Simulation summary

We ran harmonic transition-state theory on RPBE//rev-vdW-DF2 on the formation of SiH₂CH₃* and H* from SiH₃CH₃* on the Ni/Si-terminated NiSi(111) slab with Cl preadsorbed at an areal density of 6.9 nm⁻² (1.16 nm² surface supercell) (remark: the layer rearranges into a higher form than its reference, and a lower one may exist; the saddle has no imaginary mode on a rigid slab; the surface itself rearranges) and found that its log10(k_rev/s⁻¹) at 300 °C, per site at unit coverages is 8.7. We ran harmonic transition-state theory on r²SCAN+rVV10//rev-vdW-DF2 on SiClCH₂CHCH₂(a) → SiCH₂CHCH₂(a) + Cl(a) on CoSi₂(110)-Co/Si (remark: the same calculation in rev-vdW-DF2 missed its lab check on barriers) and found that its log10(k_rev/s⁻¹) at 300 °C, per site at unit coverages is 7.9.